Simulation summary

| Formula | Space group | System | Functional | Remark | Result |
|---|---|---|---|---|---|
| bare TiN(100) surface | - | reaction [C4H10O3P]* + Ru(chd)(CO)3 → [C4H10O3P]Ru(chd)(CO)2* + CO (Ru(chd)(CO)3 = tricarbonyl(1,3-cyclohexadiene)ruthenium) at a full inhibitor layer of butylphosphonic acid (bound by BuPO3H2 → PC4H10O3* + ½ H2; 5.6 per nm²), 1.78 nm² supercell, gas pressure 10 Pa | transition-state theory on optB88-vdW//r²SCAN+rVV10 | not checked against measurements; from a constrained structure, not a true saddle; with estimated vibrations | base-10 logarithm of the reactive sticking coefficient, 250 °C -81.2 |
| V_O defect in the interface region of a-Al$_{2}$O$_{3}$ on a-InGaZnO$_{4}$ | - | site in the amorphous Al$_{2}$O$_{3}$ film, 1.2 Å off interface 1, bonds to 2 aluminum and 1 gallium | DFT (r2SCAN) | one site in one model; shallow levels aren't counted; includes a wider rearrangement of the stack; a lower structure may be missing | q for E$_{VBM}$ ≤ E$_{F}$ ≤ E$_{CBM}$ in a-InGaZnO$_{4}$ 2 e |
| OH-terminated α-cristobalite SiO$_{2}$(101) bearing 4.9 single Si–OH groups per square nanometer | - | C atom (in C10H25HfN2O; bonded to 3 H and N; C-N 1.45 Å) of the adsorbed product of the step O-Hf(NEtMe)3* + tBuOH → O-Hf(NEtMe)2(OtBu)* + HNEtMe (earlier: Hf(NEtMe)4 binds at O-H and loses NEtMe as HNEtMe), θ = 0.61 nm⁻² | r²SCAN+rVV10 | the product may have lower forms | shortest C–H bond length 1.09 Å; longest C-H bond distance 1.10 Å; z coordinate relative to the highest non-hydrogen atom of the slab without adsorbate 2.8 Å |
| PtSi | Pnma | free-standing 0.46 nm diameter [010] nanowire, 4 atoms per repeat, as Pt2Si2, 300 K, current along the wire | DFT (r2SCAN) | not checked against measurements; the relaxation wasn't fully converged; magnetic here, unlike the bulk, perhaps spuriously; functionals differ widely on its moments; its moments gain little, and may vanish with more k-points | Sharvin conductance 2.73 G₀; Sharvin conductance per unit cross section G$_{Sh}$/A 1.27 ×10¹⁵ S/m²; Sharvin conductance per unit area relative to the bulk value 2.95; conductivity normalised by its bulk value at the same constant τ 2.80; ratio of majority-spin to total ballistic conductance 55 % |
| pre-reaction complex of the gas-phase ligand exchange WOCl$_{4}$ + BH$_{3}$ → WH(O)Cl$_{3}$ + BH$_{2}$Cl | - | S = 0 | ωB97X-D3(BJ) | - | B–Cl distance (bond formed in the reaction) 3.28 Å; Mayer bond order (MBO) of the B–Cl bond created during the reaction 0.00 |
| m-ZrO$_{2}$ | - | interstitial manganese | DD-RSH-CAM | a lower state may be missing; this method missed its lab check on levels | zero-phonon line (ZPL) for hole capture at q = +2 3.42 eV; structural relaxation energy after a defect of charge +2 captures a hole 1.11 eV; mean energy of the phonons coupled to hole capture by a centre of charge +2 66 meV; lower limit of the Huang-Rhys parameter for hole capture at q = +2 17.0; classical barrier ΔE$_{b}$ for non-radiative hole capture in the +2 charge state 1.19 eV; emission peak energy for radiative hole capture in charge state +2 2.31 eV |
| Si | Fd$\bar{3}$m | knocked-on silicon atom, E$_{PKA}$ = 14.3 eV, one run, T = 0 K, 144 atoms, CN = 4 (Si), initial velocity along [0.84 -0.49 -1], 15° off the PKA→bonded neighbor vector, impact parameter b = 0.6 Å to Si 2.3 Å ahead | r²SCAN molecular dynamics | - | ΔE$_{pot}$ at 3.43 fs (relative to the pristine crystal) 1.00 eV; ΔE$_{pot}$ at 5.83 fs (relative to the pristine crystal) 3.20 eV; ΔE$_{pot}$ at 8.54 fs (relative to the pristine crystal) 6.49 eV; ΔE$_{pot}$ at 12.2 fs (relative to the pristine crystal) 7.40 eV; ΔE$_{pot}$ at 17.53 fs (relative to the pristine crystal) 4.10 eV; ΔE$_{pot}$ at 25.08 fs (relative to the pristine crystal) 4.70 eV |
| hexagonal GaN | - | interstitial fluorine adjacent to arsenic incorporated on the nitrogen sublattice, charge -1, atom: F with 3 Ga at 1.87 to 2.00 Å and 4 N at 2.27 to 2.40 Å, part of the defect | DFT (r2SCAN) | - | ground-state q$_{Bader}$(F) -0.84 e |
| single water molecule introduced into a-InGaZnO$_{4}$ (remaining whole or reacting to form two -OH groups) | - | at a site beside a void where it rests at charge 0 as two hydroxyls, with O bonded to Ga at 1.87 Å, In at 2.23 Å, and O bonded to Zn at 1.99 Å, In at 2.12 Å, Fermi level at the conduction band minimum, against water vapour | hybrid DFT (HSE06) | a learned potential made the glass; not checked against measurements, and a related check on crystals missed; without dispersion; one site in one model | E$_{f}$ (q = 0) -0.73 eV |
| decomposition of surface-bound OC(O)C(O)O to 2 surface-bound CO$_{2}$ fragments on the Cu(111) facet | - | - | harmonic transition-state theory on r²SCAN+rVV10//rev-vdW-DF2 | the same calculation in rev-vdW-DF2 missed its lab check on barriers | base-10 logarithm of the forward reaction rate constant in s⁻¹ at 200 °C 3.6; base-10 logarithm of the forward reaction rate constant in s⁻¹ at 300 °C 5.5; base-10 logarithm of the forward reaction rate constant in s⁻¹ at 400 °C 6.9; 300 °C reverse rate constant per site at unit coverages, log10(k/s⁻¹) -2.7 |
| Ni$_{3}$Si | Pm$\bar{3}$m | F bound to the Si vacancy, F neighboring 12 Ni, incl. Si vacancy formation, μ_F from F$_{2}$(g), μ_Si from pure Si | RPBE on rescaled r²SCAN geometries | not checked against measurements | E$_{sol}$ (no ZPE) 2.60 eV |
| SiCl3CH3 adsorbed on Ni-terminated δ-Ni2Si(100) (axes b < a < c) | - | - | detailed balance with unit sticking on rev-vdW-DF2 | this method missed its lab check on binding energies | log10 of the rate constant for desorption in s⁻¹ at 200 °C 6.1; log10 of the rate constant for desorption in s⁻¹ at 300 °C 7.9; log10 of the rate constant for desorption in s⁻¹ at 400 °C 9.1 |
| amorphous In-Ga-Zn-O (In:Ga:Zn = 4:2:3) | - | O atom (bonded to 1 In and 2 Ga at 1.82 to 2.39 Å), undefected host, quenched structure no. 4 | DFT (r2SCAN) | such values missed their lab check; a learned potential made the glass | ¹⁷O QCC (C_Q) -4.65 MHz; asymmetry parameter η of the electric field gradient tensor 0.57 |
| gaseous MnBr2 | - | name: manganese dibromide | CCSD(T)//ωB97X-D3(BJ) | not checked against measurements | IP_vert 10.39 eV; first adiabatic ionization energy 10.42 eV; E(neutral) − E(anion) with both at the neutral equilibrium geometry 1.42 eV; EA (adiabatic) 1.44 eV; first VDE of the corresponding monoanion 1.46 eV |
| H$_{2}$* → 2 H* on CO-precovered Mo(110) (12.5 CO/nm²) | - | simulation cell of 1.12 nm² in the surface plane | harmonic transition-state theory on r²SCAN+rVV10//rev-vdW-DF2 | the same calculation in rev-vdW-DF2 missed its lab check on clean surfaces' barriers | base-10 logarithm of the forward reaction rate constant in s⁻¹ at 200 °C 3.5; base-10 logarithm of the forward reaction rate constant in s⁻¹ at 300 °C 4.5; base-10 logarithm of the forward reaction rate constant in s⁻¹ at 400 °C 5.2; 300 °C reverse rate constant per site at unit coverages, log10(k/s⁻¹) 4.6; log10 of the reactive uptake coefficient at 300 °C, excluding site blocking by the layer -7.1 |
| atomic H adsorbed on Ru/Si-terminated CsCl-type RuSi(110) precovered with 1.2 dmbd per nm² | - | 1.7 nm² cell, dmbd: 2,3-dimethylbutadiene | r²SCAN+rVV10//rev-vdW-DF2 | the same calculation in rev-vdW-DF2 missed its lab check on clean surfaces | E$_{form}$ (ref. H$_{2}$(g)) -0.38 eV |
| the third transition state in the aqueous cleavage of the Si-O bond of SiF3-OSi(OH)3 (a cluster model of SiO2) by NH2OH (by its O) | - | 3 further explicit waters, etchant at 1 mol/L, associative path; at this point: Si-O breaks and 2 H transfers | B3LYP-D4/C-PCM | - | d(Si–O) for the bond to the leaving group 1.901 Å; imaginary frequency magnitude 432 cm^-1 |
| homolytic Fe–allyl bond cleavage in gas-phase Fe(allyl) | - | - | ωB97M-V//ωB97X-D3(BJ) | not checked against measurements; a ground state's spin is unsure | bond dissociation energy D_0 1.09 eV |
| bare, unpassivated (001) surface of the C54 polymorph of TiSi$_{2}$ | - | intact adsorbed SiH2(NEt2)2, θ = 0.64 nm⁻² | r²SCAN on r²SCAN+rVV10 geometries | the thin slab distorts; the surface is metastable, as it has a lower form; partly dissociated, with a bond stretched by over 18% | adsorbate-modified work function 3.40 eV |
| aqueous [FeI(H2O)5]²⁺ | - | octahedral, sextet | B3LYP-D4/C-PCM with no outer waters | - | r(Fe–I) 2.598 Å; length of the shortest Fe–OH₂ bond 2.073 Å; largest Fe–O$_{w}$ bond distance 2.152 Å |
| CsCl-type YAg | - | structure optimized with r2SCAN | LAK | - | ⟨v$_{F}$⟩ 6.59 ×10⁵ m/s |
| wurtzite AlN with 4.17% of the anions replaced by As | - | fully relaxed Al$_{48}$N$_{46}$As$_{2}$ supercell, single-domain | DFT (LDA) | the same calculation in r2SCAN+rVV10 missed its lab check | d33 5.5 pm/V; d31 -2.2 pm/V; d15 -3.2 pm/V; thin-film piezoelectric coefficient d33,f along c, substrate-clamped 4.25 pm/V |
| cleavage of the Ge–Ge bond in the Ge cluster model GeH(GeH$_{3}$)(OH)-GeH$_{3}$ by aqueous HF$_{2}$⁻ | - | 3 additional explicit H₂O, etchant at 1 mol L⁻¹, alternative pathway (associative) rather than the lowest found | ωB97M-V/SMD//B3LYP-D4 | this method missed its lab check; rough, as a constrained structure stands in for a saddle; ωB97M-V's barriers for Ge and SiGe are far above those from measured etch rates | Gibbs free energy of activation ΔG‡ at 25 °C for the greatest climb from the reactants or any previously reached minimum 124.6 kJ mol⁻¹ |
| body-centered cubic W | - | interstitial hydrogen, at the global minimum of its migration energy profile | DFT (r2SCAN) | the same calculation in PBEsol missed its lab check | relaxation volume 2.7 Å3 |
| zinc-blende BN | - | copper incorporated on the boron sublattice, global-minimum configuration found for each charge state | DD-r²SCAN | not checked against measurements | relaxation volume in charge state -2 with the Fermi level at the valence band maximum 10.2 Å3; relaxation volume in charge state -2 with the Fermi level at the conduction band minimum 9.0 Å3; linear strain dependence of the formation energy under in-plane biaxial tension on (001), defect charge -2, Fermi level pinned at the valence band edge -410 meV/%; strain sensitivity of the charged-state formation energy at the VBM, q = -2, uniaxial tensile stress along [110], signed per unit tensile strain -207 meV/% |
| Ru(0001) surface reaction Ru(acac)3* → Ru(CH$_{3}$C(O)CHC(CH$_{2}$)O)(acac)2* + H* | - | acac: acetylacetonate | harmonic transition-state theory on optB88-vdW//rev-vdW-DF2 | the same calculation in rev-vdW-DF2 missed its lab check on barriers; close to its periodic image, so may depend on the cell's size | 300 °C reverse rate constant per site at unit coverages, log10(k/s⁻¹) -2.8 |
| O vacancy near the monoclinic-HfO$_{2}$(001)/amorphous-SiO$_{2}$ interface | - | 4.6 Å from interface 2 in a-SiO$_{2}$, coordinated by 2 Si | HISS | one site in one model; a metastable level in HSE06; not converged with the cell's size; the same calculation in HSE06 missed its lab check | (+2/+1) charge transition level above the VBM of monoclinic HfO$_{2}$ 2.67 eV |
| clean Au(111) | - | ordered monolayer of the phosphonic acid C8H19O3P (R-PO(OH)2 → RPO3H* + ½ H2, R = octyl), 3.92 molecules/nm², 2 per cell | optB88-vdW on rev-vdW-DF2 geometries | this kind of calculation missed its lab check; such changes were mostly too negative; noisy by about 0.05 eV; without the herringbone reconstruction | coating-induced work function change -0.65 eV |
| bare Ir(111) | - | reaction H2O → OH* + H* (dissociative adsorption), 1.02 nm² cell | transition-state theory on r²SCAN+rVV10 | this method missed its lab check on barriers | log10 of the reaction rate per free site in s⁻¹ from the gas at 1 Torr and 100 °C 0.2; log10 of the reaction rate per free site in s⁻¹ from the gas at 1 Torr and 200 °C 0.6; log10 of the reaction rate per free site in s⁻¹ from the gas at 1 Torr and 300 °C 0.9; log10 of the reaction rate per free site in s⁻¹ from the gas at 1 Torr and 400 °C 1.2; log10(k/s⁻¹) from the adsorbed state at 100 °C 2.3; log10(k/s⁻¹) from the adsorbed state at 200 °C 4.3 |
| NiAl | Pm$\bar{3}$m | Au solute, element-rich limits at μ$_{i}$ = μ$_{i}$(pure element) or where a vacancy formation energy reaches zero, other compounds neglected | DFT (r2SCAN) | this method missed its lab check; this route is in doubt | activation energy for Ni-vacancy-mediated diffusion at equilibrium under Ni-rich conditions, referenced to the most stable site 4.73 eV; equilibrium activation energy Q for diffusion via Ni vacancies in the Al-rich limit, measured from its lowest-energy site 2.67 eV |
| H interstitial in an amorphous In-Zn mixed oxide (In:Zn = 5:1 by moles of metal) | - | charge +1 (hydroxyl), O–In bond lengths 2.12 and 2.21 Å, H to next O 1.79 Å | DFT (r2SCAN) | a learned potential made the glass; this method's wavenumbers just missed their lab check | harmonic O–H bond-stretching wavenumber 3190 cm^-1; O–H distance 0.993 Å; Bader charge of the hydrogen atom 0.62 e |
| an isolated pair of neutral Zr and La atoms | - | lowest electronic state found, relative to the separate atoms | scalar-relativistic CCSD(T) | not checked against measurements | interatomic potential at 2.4 Å -2.285 eV |